Simulation summary

Crystal, Space group, Case, Method, Remark, Mean separation of the defect's phosphorus atom from 3 neighbouring nitrogen atoms [Å]
β-Si3N4, "P63/m, No. 176", "P_Si, q = -1, point group Cs", PBEsol at r2SCAN's lattice, further local modes may be missing, 1.760